{"compound": "Al6P5As", "space_group": "#156", "system": "at 0.5 GPa", "method": "DFT (r2SCAN)", "lowest zone-center optical phonon frequency (negative if imaginary) [1/cm]": 60.02, "Tr(κL)/3 at 300 K [W m⁻¹ K⁻¹]": 59.52, "lattice contribution to the thermal conductivity normal to the c axis at 300 K [W m⁻¹ K⁻¹]": 72.81, "direction-averaged lattice contribution to the thermal conductivity at 300 K with every element isotopically pure [W m⁻¹ K⁻¹]": 59.52}
{"compound": "Sn7Se5Te2", "space_group": "R-3m", "system": "+4.5% shear strain between [11-20] and [0001]", "method": "SevenNet-0 (machine-learned potential)", "remark": "without LO-TO splitting", "highest optical phonon frequency at Γ [1/cm]": 158}